formula	case	functional	surface formation energy [J/m^2]
wurtzite LiCl	(101̄0) facet, 13.6 Å film	MACE-MPA-0 (machine-learned potential)	0.20
scheelite-type BiAsO₄	(001) facet, 11.9 Å film	SevenNet-0 (machine-learned potential)	0.44